Computed values

Task: estimate the AM05 result for Ba₂BiTaO₆ (Pmm2) (remark: doubtful).
Answer: directionally averaged hole effective mass (harmonic mean) 1.092 m0

Task: estimate the GFN1-xTB (tight binding) result for W₂Mo₂S₇Se (Pm) ((001) in-plane biaxial strain of -0.8%) (remark: doubtful: it relaxed to a cell whose proportions differ from the given one's by over 8%).
Answer: directionally averaged hole effective mass (harmonic mean) 0.890 m0, energy difference ΔE with respect to the unstrained lattice 1.461 meV/atom and ⟨σ_∥⟩ (tension positive) -1.699 GPa

Task: estimate the PBEsol result for cubic PbTiO3 (Pm-3m).
Answer: directionally averaged hole effective mass (harmonic mean) 0.411 m0

Task: estimate the rVV10 result for Ca₂SnGeF₈ (P4mm) (remark: doubtful).
Answer: directionally averaged hole effective mass (harmonic mean) 6.985 m0

Task: estimate the PBEsol+D3(BJ) result for Al₃B₅N₈ (Cm) (-2% [100] uniaxial strain).
Answer: directionally averaged hole effective mass (harmonic mean) 0.745 m0

Task: estimate the PBE result for LiLaHfTiO₆ (F4̄3m) (P = 2.5 GPa) (remark: doubtful).
Answer: directionally averaged hole effective mass (harmonic mean) 1.448 m0

Q: What does r²SCAN give for a nanosheet of Ga₆TeSe₂S₃ (uniaxial ε = -0.8% along the shortest lattice translation)?
A: The directionally averaged hole effective mass (harmonic mean) is 0.311 m0, the energy difference ΔE with respect to the unstrained lattice is 0.504 meV/atom and the uniaxial stress (tension positive) is -0.604 N/m.

Task: estimate the r²SCAN result for Zr3TiO6S2 (Pm) (remark: doubtful).
Answer: directionally averaged hole effective mass (harmonic mean) 0.912 m0

Q: What does GLLB-SC give for w-BN (P6₃mc) (+2.4% [11̄00] uniaxial strain)?
A: The directionally averaged hole effective mass (harmonic mean) is 0.635 m0.

Task: estimate the rev-vdW-DF2 result for MgSnO₂ (P4mm) (remark: doubtful).
Answer: directionally averaged hole effective mass (harmonic mean) 1.721 m0

Q: What does PBE give for ordered Ge₀.₇₅Si₀.₂₅O₂ (C2/m) (+1% [001] uniaxial strain)?
A: The directionally averaged hole effective mass (harmonic mean) is 1.368 m0, the energy difference ΔE with respect to the unstrained lattice is 0.507 meV/atom and the uniaxial stress σ (positive in tension) is 2.022 GPa.

Task: estimate the TPSS result for ordered Ge₀.₂₅Si₀.₇₅O₂ (Cmmm) ((001) in-plane biaxial strain of -0.8%).
Answer: directionally averaged hole effective mass (harmonic mean) 1.226 m0, energy difference ΔE with respect to the unstrained lattice 1.786 meV/atom and ⟨σ_∥⟩ (tension positive) -4.029 GPa

Q: What does PBEsol give for H₂Hg₂SiO₅ (Imm2)?
A: The directionally averaged hole effective mass (harmonic mean) is 2.068 m0.

Q: What does r²SCAN give for ordered Sn₀.₂₅Ge₀.₇₅S (Pm)?
A: The directionally averaged hole effective mass (harmonic mean) is 0.455 m0.

Task: estimate the PBEsol result for NaAuC₂N₂ (R3̄) ((0001) in-plane biaxial strain of -0.5%) (remark: doubtful).
Answer: directionally averaged hole effective mass (harmonic mean) 0.307 m0

Q: What does r²SCAN give for Ti₅SiN₈ (F4̄3m)?
A: The directionally averaged hole effective mass (harmonic mean) is 0.684 m0.